Computed values

## amorphous In-Ga-Zn oxide (In:Ga:Zn = 1:3:2), O atom (bonded to 2 Ga and 1 Zn; 3.08 Å from the defect) at an O vacancy holding two H (charge +2; as one H on metal and a hydroxyl; the missing O was bonded to 2 In and 1 Ga; nearest metals Ga at 1.9 Å, In at 2.1 Å, In at 2.2 Å, Ga at 3.2 Å and Ga at 3.2 Å)
r2SCAN results
remark: such values missed their lab check; a learned potential made the glass
quadrupole coupling C_Q of ¹⁷O: 5.79 MHz
field-gradient asymmetry η: 0.82

## a-InGaZnO (In:Ga:Zn = 1:3:6), O atom (bonded to 1 In, 2 Ga and 1 Zn; 2.91 Å from the defect) at an O vacancy (charge +2; the missing O was bonded to 1 In and 2 Zn; nearest metals In at 2.1 Å, Zn at 2.3 Å, Zn at 3.0 Å, Ga at 3.3 Å and Zn at 3.4 Å)
LAK on r2SCAN geometries results
remark: such values missed their lab check; a learned potential made the glass
quadrupole coupling C_Q of ¹⁷O: 2.05 MHz

## a-InGaZnO (In:Ga:Zn = 3:1:2), O atom (bonded to 2 In and 1 Zn at 1.98 to 2.21 Å), sample 1, generated by quenching, no defect introduced
LAK on r2SCAN geometries results
remark: such values missed their lab check; a learned potential made the glass
quadrupole coupling C_Q of ¹⁷O: 3.44 MHz

## amorphous InGaZnO4 (a-InGaZnO4), O atom (bonded to 2 In and 2 Zn; 2.81 Å from the defect) at interstitial H (charge +1; as a hydroxyl; nearest metals Zn at 2.2 Å, Zn at 2.4 Å, Zn at 2.7 Å, In at 2.7 Å and In at 2.9 Å)
r2SCAN results
remark: such values missed their lab check; a learned potential made the glass
quadrupole coupling C_Q of ¹⁷O: -2.42 MHz
field-gradient asymmetry η: 0.61

## amorphous Ga-Zn-O with Ga:Zn = 1:2, O atom (bonded to 2 Ga and 1 Zn at 1.81 to 1.98 Å), sample 2, generated by quenching, no defect introduced
r2SCAN with semicore states results
remark: such values missed their lab check; a learned potential made the glass
quadrupole coupling C_Q of ¹⁷O: 5.40 MHz

## amorphous In-Zn oxide (In:Zn = 1:1), O atom (neighbours Zn at 1.95 Å (which has 3 O), In at 2.06 Å (4 O), In at 2.12 Å (5 O); 2.58 Å from the defect) at interstitial H (charge -1; as H on metal; nearest metals Zn at 1.6 Å, In at 2.1 Å, In at 2.3 Å, Zn at 2.6 Å and Zn at 3.1 Å)
LAK on r2SCAN geometries results
remark: such values missed their lab check; a learned potential made the glass; usually not the lowest form at this charge; includes a lasting rearrangement of the glass
quadrupole coupling C_Q of ¹⁷O: 4.14 MHz
field-gradient asymmetry η: 0.17

## a-InGaZnO (In:Ga:Zn = 1:4:1), O atom (bonded to 3 Ga at 1.89 to 1.97 Å), sample 2, generated by quenching, no defect introduced
r2SCAN with semicore states results
remark: such values missed their lab check; a learned potential made the glass
quadrupole coupling C_Q of ¹⁷O: 3.47 MHz

## amorphous In-Ga oxide (In:Ga = 1:2), O atom (bonded to 1 In and 3 Ga at 1.86 to 2.16 Å), defect-free, quenched sample 1
r2SCAN with semicore states results
remark: such values missed their lab check; a learned potential made the glass
quadrupole coupling C_Q of ¹⁷O: 2.64 MHz